Compound	Space group	System	Method	Remark	Result
AgCoTi2	P4/mmm	-	r2SCAN + SOC	-	orbital moments (spins along a, Ag) -0.003 μB
Al3Au2Ca3	Pnma	-	r2SCAN meta-GGA	-	field gradient Vzz (Au) 10.1 ×10²¹ V/m²; field gradient's asymmetry (Au) 0.39; quadrupole coupling size (Au) 133 MHz; highest NQR line (Au) 68.2 MHz
c-Zr3N4	-	at 300 K	r2SCAN meta-GGA	-	lattice thermal conductivity 7.8 W/(m K); lattice thermal conductivity in 100 nm grains 6.1 W/(m K); lattice thermal diffusivity 2.8 mm²/s
Al3ScY5	P-62m	-	r2SCAN meta-GGA	-	states at the Fermi level 0.61 per eV per atom
CoCO5	P1	-	r2SCAN+U+rVV10	-	other spins edge below the valence band top 0.26 eV; other spins edge above the conduction band bottom 1.67 eV
amorphous Ta-Bi-Ge-La-O (cation ratio Ta:Bi:Ge:La = 48:29:12:11)	-	-	r2SCAN+U with HSE06's shift	a learned potential made the glass	calculated Tauc gap 4.373 eV; refractive index at 633 nm 2.152
SrTiGe2O7	C2	-	r2SCAN meta-GGA	-	rms displacement along one axis at 0 K (Sr) 0.041 Å; rms displacement along one axis at 0 K (Ti) 0.039 Å; rms displacement along one axis at 0 K (Ge) 0.035 Å; rms displacement along one axis at 0 K (O) 0.058 Å
α-Mo3Bi2O12	-	native bismuth interstitial (Bi_{i})	r2SCAN with HSE06 band edges	further charges may be stable	unpaired electrons (charge +1) 2
thortveitite-type Sc2Si2O7	-	cobalt substitutional on scandium (Co_{Sc})	r2SCAN with HSE06 band edges	-	transition level below conduction band (-1/-2) 0.49 eV
RuNiSr2O6	Fm-3m	-	r2SCAN meta-GGA	-	Curie Weiss temperature 244 K
AuPdNiSc	I-4m2	-	r2SCAN meta-GGA	-	field gradient Vzz (Au) -25.4 ×10²¹ V/m²; field gradient's asymmetry (Au) 0.00; quadrupole coupling size (Au) 336 MHz; highest NQR line (Au) 168 MHz
triclinic NbBiO4	-	native niobium interstitial (Nb_{i})	r2SCAN with HSE06 band edges	further charges may be stable	transition level above valence band (+1/0) 3.06 eV; transition level below conduction band (+1/0) 0.78 eV; transition level above valence band (0/-1) 3.34 eV; transition level below conduction band (0/-1) 0.50 eV
SnAu4BaSb2	P4/mmm	recoil-free γ-ray resonance absorption by gold-197	r2SCAN+rVV10	-	quadrupole splitting (Au) 1.53 mm/s; field gradient Vzz (Au) 12.8 ×10²¹ V/m²; field gradient's asymmetry (Au) 0.90
Ir6CoMn	P4/mmm	-	r2SCAN + SOC	-	orbital moments (spins along c, Co) 0.075 μB; orbital moments (spins along a, Co) 0.067 μB
strontianite (SrCO3)	Pnma	at 600 K	r2SCAN meta-GGA	-	lattice thermal conductivity within one 100 nm grain (a) 1.8 W/(m K)
GaAs/AlP0.75Sb0.25 on GaAs(001)	-	-	HSE06 + SOC	the electron barrier from the first layer into the second and hole barrier from the first layer into the second missed their lab checks	electron barrier from the first layer into the second -0.106 eV
LaCeOs2P2O2	P4mm	-	r2SCAN meta-GGA	-	field gradient's asymmetry (La) 0.45; field gradient Vzz (Os) 24.0 ×10²¹ V/m²; field gradient's asymmetry (Os) 0.01
ZrCoCuS4	Imma	-	HSE06 + SOC	-	undoped Seebeck coefficient (600 K) -215 μV/K; undoped Seebeck coefficient (900 K) -86 μV/K
GeS	P21/m	Al on Ge's site	DD-RSH-CAM	further charges may be stable; The perfect crystal gains by a distortion that a defect or a carrier set off in another calculation, so it is probably unstable at 0 K, and these numbers are for the undistorted form	transition level above valence band (+1/-1) 0.14 eV; transition level below conduction band (+1/-1) 0.25 eV
AgAlTe2 (110) covered by cubic C (110)	-	-	r2SCAN+rVV10	-	work of separation 1.38 J/m²; interface dipole 0.56 eV
K2Se5	C2/m	-	r2SCAN+rVV10 shifted to the HSE06 gap	-	direct absorption at 589 nm 18 per μm
Sr3Ir2O7	P2/c	-	r2SCAN meta-GGA	-	sizes of spin moments (with spin-orbit coupling, Ir) 0.16 μB
Hg2Ge2AsP3	C2	-	r2SCAN meta-GGA	-	rms displacement at 298 K (As, a) 0.113 Å; rms displacement at 298 K (As, b) 0.092 Å; rms displacement at 298 K (As, c) 0.099 Å; rms displacement at 298 K (P, a) 0.095 Å; rms displacement at 298 K (P, b) 0.095 Å; rms displacement at 298 K (P, c) 0.093 Å
GaCoMg	I4mm	-	r2SCAN + SOC	-	magnetic anisotropy constant 0.38 MJ/m³; magnetic anisotropy energy 0.10 meV per magnetic atom